GaAlN2 (R3m, No. 160), under an applied pressure of 1.5 GPa by DFT-PBEsol => minimum optical phonon frequency ω_min at the Γ point (imaginary modes negative) 175.1 cm^-1, κl,avg (300 K) 149.8 W/m-K, κL perpendicular to c at 300 K 168.3 W/m-K, c-axis lattice thermal conductivity at 300 K 112.8 W/m-K, lattice thermal conductivity (κxx + κyy + κzz)/3 at 300 K with one isotope per element 163.1 W/m-K